Computed values

compound; symmetry; system; method; 50% thermal conductivity accumulation frequency at 100 nm grain size [cm⁻¹]; 90% thermal conductivity accumulation frequency at 100 nm grain size [cm⁻¹]
trigonal CaMg2P2; No. 164; at 600 K; DFT-r2SCAN; 112; 212
orthorhombic InB4O7; No. 31; at 600 K; DFT-r2SCAN; 295; 690